Calculated properties

Calculations on the etch step SOCl2(g) → Cl (on 2 In) + SOCl (on 1 In and 1 O), with the surface's In-O parted (SOCl2 breaking its S-Cl bond) on bare bixbyite In₂O₃(111) slab (periodic slab with a lateral area of 1.78 nm²) with r²SCAN+rVV10 yield a computed electronic band gap of the thin slab prior to the step, with surface states included of 1.39 eV, a computed electronic gap of the thin slab model at the TS geometry, counting surface states of 1.42 eV and a computed band gap of the thin slab with adsorbed products, including surface states of 1.43 eV.
With HSE06-D3(BJ)//r²SCAN+rVV10, we obtain for the reaction CH3(g) + H* → CH4(g) (abstraction by a radical) at a surface Ge atom next to Ge on H-covered Si(001)-2×1 (2.36 nm² cell) (remark: its k-points omit Γ, so the gap may be too wide) a computed thin-slab band gap with surface states for the starting surface of 2.42 eV, a position of the slab's highest filled level on the vacuum scale prior to the reaction step of -5.62 eV, an E_LUMO of the slab vs. vacuum (before the step) of -3.20 eV, a computed E_gap (thin slab, incl. surface states, TS) of 2.41 eV, a computed thin-slab Eg including surface states after reaction and desorption of any gaseous byproduct of 1.38 eV and a top of the slab's occupied states referenced to vacuum after the step once any gaseous product has left of -5.30 eV.
With HSE06-D3(BJ)//r²SCAN+rVV10, we obtain for the reaction N-SiH(NH2)(NMe2)* + NH3 → N-SiH(NH2)2* + HNMe2 (co-reactant's ligand exchange; following N-H* + SiH(NMe2)3 → N-SiH(NMe2)2* + HNMe2 and then N-SiH(NMe2)2* + NH3 → N-SiH(NH2)(NMe2)* + HNMe2; the grafted Si is bonded to one NH of the surface) on β-Si3N4(0001) with 6.0 NH2 and 6.0 NH per nm² (1.50 nm² cell) a computed thin-slab band gap with surface states for the starting surface of 4.22 eV, a position of the slab's highest filled level on the vacuum scale prior to the reaction step of -5.04 eV, an E_LUMO of the slab vs. vacuum (before the step) of -0.81 eV, a computed thin-slab Eg including surface states after reaction and desorption of any gaseous byproduct of 4.09 eV, a top of the slab's occupied states referenced to vacuum after the step once any gaseous product has left of -4.80 eV and a post-reaction slab LUMO (vs. vacuum, any volatile product removed) of -0.71 eV.
With HSE06-D3(BJ)//r²SCAN+rVV10, we obtain for the etch step F2(g) → F (on the site's neighbour Si) + F (on the site's own Si), with the surface's Si-Si parted (the first reaction of F2 near the Si-Si back bond of (*Si)(*SiH)SiF2; once the site has reacted with 1 HF) on H/Si(110) at a coverage of one H on every top-layer Si atom (periodic slab with a lateral area of 1.25 nm²) (remark: its k-points omit Γ, so the gap may be too wide) a computed electronic band gap of the thin slab prior to the step, with surface states included of 2.49 eV, a vacuum-referenced highest occupied eigenvalue of the slab prior to the step of -5.75 eV, an energy of the lowest unoccupied state of the initial slab, referenced to vacuum of -3.26 eV and a computed band gap of the thin slab with adsorbed products, including surface states of 2.50 eV.